DFT results

RPBE gives LuYTa<sub>2</sub>O<sub>8</sub> (lutetium yttrium tantalum oxide) [C2] (remark: doubtful: it includes the strain energy of another functional's geometry) a formation energy of -3.24 eV/atom.

revPBE gives Hf<sub>3</sub>W<sub>2</sub>N<sub>5</sub> (hafnium tungsten nitride) [R-3m] (remark: doubtful: it includes the strain energy of another functional's geometry) a formation energy of -0.77 eV/atom.

GGA-PBEsol gives Cd<sub>3</sub>SnSe<sub>3</sub>Te [P3m1] a formation energy of -0.39 eV/atom.

GGA-PBE gives Zr<sub>3</sub>Co<sub>8</sub>Al intermetallic [R3m] a formation energy of -0.33 eV/atom.